gaseous MoOFCl⁺, doublet, cation of: chlorofluorooxomolybdenum by ωB97X-D3(BJ) => Mo-O internuclear distance 1.615 Å, Mo-F internuclear distance 1.793 Å, Mo-Cl internuclear distance 2.160 Å, ∠Cl–Mo–F 116 deg, ∠Cl–Mo–O 110 deg, ∠F–Mo–O 112 deg
gaseous MoOF4⁺, doublet, cation of: tetrafluorooxomolybdenum by ωB97X-D3(BJ) => Mo-O internuclear distance 1.613 Å, smallest molybdenum–fluorine internuclear separation (central atom to ligand) 1.773 Å, longest centre–ligand distance r_max(Mo–F) 2.715 Å, smallest ∠(F–Mo–F) 72 deg, largest ∠F–Mo–F 114 deg, smallest F–Mo–O bond angle 105 deg
gas-phase proton-transfer reaction MoF6 + H2O2 → Mo(OOH)F5 + HF by ωB97X-D3(BJ) => r(Mo–O) for the bond formed in the first product 1.82 Å, Mayer bond order (MBO) of the newly formed Mo–O bond in the first product 1.28, Hirshfeld charge q(Mo) in the first product 1.08 e, length of the newly formed H–F bond in the second product 0.93 Å, BO_Mayer(H–F) of the new bond in product 2 0.97
gaseous Mo(O2CH)⁻, septet, anion of: (formato)molybdenum by ωB97X-D3(BJ) (remark: a ground state's spin is unsure) => centre-to-ligand Mo–O distance 2.593 Å, θ_O-Mo-O 51 deg
gaseous MoO2Cl⁺, singlet, cation of: chlorodioxomolybdenum by ωB97X-D3(BJ) => centre-to-ligand Mo–O distance 1.634 Å, Mo-Cl internuclear distance 2.184 Å, smallest Cl–Mo–O bond angle 109 deg, maximum Cl–Mo–O valence angle 110 deg, θ_O-Mo-O 105 deg
the gas-phase reaction MoCl5 + HOSiH2OSiH2OH → Mo(OSiH2OSiH2OH)Cl4 + HCl, second reactant: a molecular model of a pair of neighbouring silanols; surface modeled: silica by ωB97X-D3(BJ) (remark: the new group bends back onto the metal, which a surface may not allow) => r(Mo–O) for the bond formed in the first product 1.81 Å, Mayer bond order (MBO) of the newly formed Mo–O bond in the first product 1.10, Hirshfeld charge q(Mo) in the first product 0.73 e
gas-phase reaction MoH2Cp2 + HOSiH2OSiH2OH → MoH(OSiH2OSiH2OH)Cp2 + H2, second reactant: a molecular model of a pair of neighbouring silanols; surface modeled: silica by ωB97X-D3(BJ) => r(Mo–O) for the bond formed in the first product 2.07 Å, Mayer bond order (MBO) of the newly formed Mo–O bond in the first product 0.56, r(H–O) for the bond formed in the first product 0.98 Å, Mayer bond order (MBO) of the newly formed H–O bond in the first product 0.90, Hirshfeld charge q(Mo) in the first product 0.51 e, second-product H–H separation for the newly formed bond 0.76 Å
the product complex of the gas-phase ligand exchange MoO2(acac)2 + AlH3 → MoH(O)2(acac) + AlH2(acac), singlet; acac: acetylacetonate by ωB97X-V => Mo–O distance (bond broken in the reaction) 3.83 Å, Mayer bond order (MBO) of the Mo–O bond cleaved during the reaction 0.00, Al–H distance (bond broken in the reaction) 3.15 Å, Mayer bond order (MBO) of the Al–H bond cleaved during the reaction 0.00, r(Mo–H) for the bond made in the reaction 1.69 Å, molybdenum-hydrogen bond order from Mayer analysis for the bond that the reaction forms 0.95
gas-phase reaction MoO2Br2 + B(OH)(OSiH3)2 → MoO2(OB(OSiH3)2)Br + HBr, second reactant: a molecular model of boron's hydroxyl; surface modeled: silica by ωB97X-D3(BJ) => r(Mo–O) for the bond formed in the first product 1.89 Å, Mayer bond order (MBO) of the newly formed Mo–O bond in the first product 0.81, Hirshfeld charge q(Mo) in the first product 0.94 e, length of the newly formed H–Br bond in the second product 1.42 Å, BO_Mayer(H–Br) of the new bond in product 2 0.99
gas-phase reaction MoO2Br2 + SiH3OH → MoO2(OSiH3)Br + HBr, second reactant: a molecular model of a lone silanol, in its smallest model; surface modeled: silica by ωB97X-D3(BJ) => r(Mo–O) for the bond formed in the first product 1.85 Å, Mayer bond order (MBO) of the newly formed Mo–O bond in the first product 0.86, Hirshfeld charge q(Mo) in the first product 0.94 e, length of the newly formed H–Br bond in the second product 1.42 Å, BO_Mayer(H–Br) of the new bond in product 2 0.99
gas-phase proton-transfer reaction MoO2Br2 + HCOOH → MoO2(HCOO)Br + HBr by ωB97X-D3(BJ) => r(Mo–O) for the bond formed in the first product 2.14 Å, Mayer bond order (MBO) of the newly formed Mo–O bond in the first product 0.98, Hirshfeld charge q(Mo) in the first product 0.91 e, length of the newly formed H–Br bond in the second product 1.42 Å, BO_Mayer(H–Br) of the new bond in product 2 0.99
the gas-phase oxygen transfer MoO2Br2 + CO → MoOBr2 + CO2 by ωB97X-D3(BJ) => R_Mo–O (reacting bond in reactant 1) 1.66 Å, BO_Mayer(Mo–O) of the reacting bond in reactant 1 2.00, first reactant's Hirshfeld charge on molybdenum 0.83 e
gaseous MoO2Cl2(SMe2)⁻, doublet, anion of: dichloro(dimethyl sulfide)dioxomolybdenum by ωB97X-D3(BJ) => centre-to-ligand Mo–O distance 1.711 Å, smallest molybdenum–chlorine internuclear separation (central atom to ligand) 2.377 Å, longest centre–ligand distance r_max(Mo–Cl) 2.397 Å, Mo-S internuclear distance 2.660 Å, θ_Cl-Mo-Cl 93 deg, smallest Cl–Mo–O bond angle 99 deg